Simulation summary

| Crystal | Space group | System | Functional | Remark | Result |
|---|---|---|---|---|---|
| rhombohedral Hf6TiC7 | R-3m, no. 166 | neutral interstitial carbon (C_i), cell size N_atoms = 42 | r2SCAN | - | maximum atomic displacement in the host lattice 0.438 Å |
| Ba2Nb5O9 | P4/mmm | Rb substituting for Ba, 1 in 4 | optB88-vdW | doubtful: it includes the strain energy of another functional's geometry | ΔE_sub 1.81 eV |
| tetragonal Pb3Sn2SeTe4(110) slab | I4/mmm, no. 139 | 12.6 Å thick film | optB88-vdW | - | ionisation energy 4.54 eV |
| Heusler MnFe2Al(110) slab | Fm-3m, no. 225 | 7.9 Å thick film | r2SCAN+rVV10 | not the ground state; doubtful: it includes the strain energy of another functional's geometry | E_surf 2.31 J/m² |
| TiTa | P4/nmm | (001) surface, 6.4 Å film | HSE06 | - | calculated band-gap energy 0.00 eV |
| triclinic In2PbCl2Br2 | P-1, no. 2 | gallium incorporated on the lead sublattice (Ga_Pb), 1 of 5 replaced | OFR2 | doubtful: it includes the strain energy of another functional's geometry | ΔE_sub 1.14 eV |
| rhombohedral WMo5N6 | R32, no. 155 | neutral molybdenum vacancy (V_Mo) (site 3 of 3), cell size N_atoms = 48 | PBEsol | - | mean density of states in a window of roughly ±0.4 eV centred on E_F 0.487 states/eV per atom |
| tetragonal Ti2NbAl5(100) slab | I4/mmm, no. 139 | 9.8 Å thick film | PBEsol | - | E_vac − E_F 4.22 eV |